When a complex of a Cl-for-O substitution and a La-for-Zr substitution in monoclinic zirconia (charge +2, on the O site with 3 Zr at 2.05 to 2.16 Å, atom: Zr with 6 O at 2.01 to 2.22 Å and 1 Cl at 2.51 Å, 2.4 Å from the defect) is calculated with r2SCAN ΔSCF (remark: such values missed their lab check, which had only other elements), the change in zirconium 3d binding energy from its perfect-crystal value is 0.57 eV, the initial-state term of ΔEB(Zr 3d) (defective minus perfect crystal) is 0.62 eV and the final-state contribution to the Zr 3d core-level shift relative to the perfect crystal is -0.05 eV.
When a Zr atom (bonded to 6 O at 2.09 to 2.44 Å and 1 Cl at 2.45 Å; bonded to the added Cl; 1.8 Å into the orthorhombic Hf0.5Zr0.5O2 from the interface) at an O vacancy with added Cl (charge -1; 0.6 Å into the orthorhombic Hf0.5Zr0.5O2 from the interface) in a stack of orthorhombic Hf0.5Zr0.5O2(100) on amorphous SiO2 is calculated with HSE06 ΔSCF (remark: atoms' shifts narrowly missed their lab check; one small model of the interface; the alloy is an ordered stand-in), the Zr 3d core-level shift relative to the same atom in the defect-free structure is -2.36 eV.
We ran HSE06 ΔSCF on r2SCAN geometries on a complex of a S-for-O substitution and a Zr-for-Hf substitution in m-hafnium oxide (charge +2, on the O site with 3 Hf at 2.04 to 2.14 Å, atom: Zr with 6 O at 2.03 to 2.28 Å and 1 S at 2.50 Å, part of the defect) (remark: such values missed their lab check, which had only other elements) and found that its Zr 3d BE shift referenced to the zirconium-on-hafnium defect with charge 0 is 0.33 eV.
We ran r2SCAN ΔSCF on a Zr atom (bonded to 5 O at 2.08 to 2.18 Å, 1 F at 2.24 Å and 1 N at 2.73 Å; bonded to the added F; 2.7 Å into the amorphous ZrO2 from the electrode's outer plane) at F on O's site (1.9 Å into the amorphous ZrO2 from the electrode's outer plane) in a stack of sandwich of non-crystalline ZrO2 between TiN(001) slabs (oxygen content raised by 5.2 atoms per nm²) (remark: atoms' shifts narrowly missed their lab check; one small model of the interface; a final state screened by an electron from the metal, up to 1 eV under the poorly screened one; the shift's zero is unsure by a few tenths of an eV) and found that its Zr 3d binding energy minus its average over sites 3 to 5.5 Å from the metal in amorphous ZrO2 without the defect is 0.32 eV.